orthorhombic cesium lead bromide (space group Pnma), under uniaxial strain of -2.4% in the [010] direction
functional: MGGAC
E_onset (α = 10 μm⁻¹): 4.564 eV
power reflection coefficient at 589 nm: 10.66 %
optical constant n at 589 nm: 1.970
k (589 nm): 0.000
optical constant n at 193 nm: 1.872
k (193 nm): 1.313

tetragonal SrSnO3 (space group I4/mcm), at 1.5 GPa
functional: DFT-PBEsol
E_onset (α = 10 μm⁻¹): 3.546 eV
power reflection coefficient at 589 nm: 14.23 %
optical constant n at 589 nm: 2.212
k (589 nm): 0.000
optical constant n at 193 nm: 2.527
k (193 nm): 0.713

CdHg2S3 (space group Cc)
functional: r2SCAN0
E_onset (α = 10 μm⁻¹): 2.192 eV
power reflection coefficient at 589 nm: 24.45 %
optical constant n at 589 nm: 2.911
k (589 nm): 0.341
optical constant n at 193 nm: 2.317
k (193 nm): 0.899

SbN9 (space group R-3), at a pressure of 1 GPa
functional: HSE12s
E_onset (α = 10 μm⁻¹): 4.532 eV
power reflection coefficient at 589 nm: 14.44 %
optical constant n at 589 nm: 2.226
k (589 nm): 0.000
optical constant n at 193 nm: 2.082
k (193 nm): 1.248

NaBrF2 (space group R-3m), -1.2% isotropic strain within the (0001) plane
functional: DD-RSH-CAM
E_onset (α = 10 μm⁻¹): 9.396 eV
power reflection coefficient at 589 nm: 3.878 %
optical constant n at 589 nm: 1.490
k (589 nm): 0.000
optical constant n at 193 nm: 1.613
k (193 nm): 0.001

SrBiO3 (space group C2/m)
functional: TASK
E_onset (α = 10 μm⁻¹): 1.569 eV
power reflection coefficient at 589 nm: 24.92 %
optical constant n at 589 nm: 1.314
k (589 nm): 1.283
optical constant n at 193 nm: 1.954
k (193 nm): 0.675

RuAu2O2F4 (space group C2/m)
functional: DFT-r2SCAN
remark: doubtful: it relaxed to a cell whose proportions differ from the given one's by over 8%
E_onset (α = 10 μm⁻¹): 0.998 eV
power reflection coefficient at 589 nm: 59.60 %
optical constant n at 589 nm: 1.810
k (589 nm): 3.166
optical constant n at 193 nm: 1.548
k (193 nm): 0.704

Ag2HgSiS4 (space group Pmn21)
functional: GW (G0W0 from PBEsol)
E_onset (α = 10 μm⁻¹): 2.789 eV
power reflection coefficient at 589 nm: 22.59 %
optical constant n at 589 nm: 2.802
k (589 nm): 0.155
optical constant n at 193 nm: 2.363
k (193 nm): 1.450